Simulation summary

formula  space group  case  method  remark  surface energy γ [J/m2]
hexagonal TbYB4  No. 191  (20-21) surface plane  r²SCAN+rVV10  -  2.41
GdAl23TiSi5O48  Pm  (001) surface  DFT-r2SCAN  may be polar  1.13
orthorhombic Zr3GaN  No. 63  (130) surface plane  DFT-r2SCAN  -  1.77
triclinic Li14Zn12N13  No. 1  (210) surface plane  DFT-r2SCAN  -  0.93
orthorhombic InAlO3  No. 62  (100) surface plane  DFT-r2SCAN  -  0.67
orthorhombic Zr5In7Ga5Sn3  No. 22  (111) surface plane  DFT (LDA)  -  1.25
tetragonal ordered Ta0.8Nb0.2Re  No. 139  (101) surface plane  DFT-r2SCAN  -  3.57
trigonal BeZrN2  No. 156  (01-12) surface plane  DFT-r2SCAN  -  1.30
rhombohedral MgHfTaN3  No. 160  (10-14) surface plane  DFT-r2SCAN  -  1.71
CaRh2O4  Pnma  (100) surface  DFT-r2SCAN  -  1.47
tetragonal Sc2TiAl6  No. 141  (101) surface plane  DFT-r2SCAN  -  1.56
trigonal Ti3C2N  No. 164  (01-12) surface plane  DFT-r2SCAN  -  1.63
HfGe2  P4/nmm  (112) surface  DFT-r2SCAN  -  0.97
monoclinic Ac2Te3O12  No. 15  (110) surface plane  DFT-r2SCAN  -  0.58
monoclinic Ca2MgSc2HfO8  No. 14  (012) surface plane  DFT-r2SCAN  may be polar  1.56
tetragonal LiGdSi2N4  No. 82  (101) surface plane  DFT-r2SCAN  may be polar  1.76
orthorhombic CaMoO3  -  (121) surface plane  DFT-r2SCAN  -  1.49
orthorhombic Ba2Nd2Fe4O11  No. 65  (010) surface plane  r²SCAN+U  -  1.11
cubic ordered In0.75Ga0.25Bi  No. 215  (210) surface plane  RPBE  -  0.17
Ba2Sr2BiNi8V7O32  P1  (100) surface  r²SCAN+U  -  0.84
rhombohedral SrYScHf2N5  No. 160  (0001) surface plane  DFT-r2SCAN  -  1.24
trigonal HfTiW2C4  No. 164  (10-10) surface plane  DFT-r2SCAN  -  2.86
OsInGa  Fdd2  (111) surface  r²SCAN+rVV10  may be polar  1.50
orthorhombic K3NbO3(O2)  No. 62  (111) surface plane  DFT-r2SCAN  perhaps lowered by a distortion  0.28
hexagonal BaCuGe  No. 194  (11-24) surface plane  DFT-PBEsol  -  0.76
tetragonal Na4W11Si18  No. 139  (001) surface plane  r²SCAN+rVV10  -  0.32
monoclinic CsRbC2O4  No. 14  (11-1) surface plane  r²SCAN+rVV10  -  0.36
GeSiB5  Cm  (100) surface  DFT-r2SCAN  may be polar  2.19
tetragonal ordered In0.5Al0.5Te  No. 140  (110) surface plane  DFT-r2SCAN  may be polar  0.40
PbSn3Te4  Pm-3m  (310) surface  r²SCAN+rVV10  -  0.37
tetragonal Fe3Co2B3  No. 121  (101) surface plane  DFT-r2SCAN  -  2.52
monoclinic Zr7N9  No. 12  (001) surface plane  DFT-r2SCAN  -  1.63